formula  symmetry  case  method  remark  Hf-177 isotropic HFCC [MHz]  ¹⁷⁷Hf anisotropic hyperfine parameter b (A∥ = a + 2b) [MHz]
monoclinic HfO2  P21/c  vacancy of O, charge -2, spin 1, on the O site with 4 Hf at a mean 2.20 Å, about C1 symmetry, nucleus: Hf with 6 O at 2.06 to 2.28 Å, 3.86 Å from the atom with the most spin  PBEsol on HSE06 geometries  hardly checked against measurements for such a metal; the ground state is unsure; the orbital term is left out, and may be large; the isotropic part lacks core polarization  18.2  2.21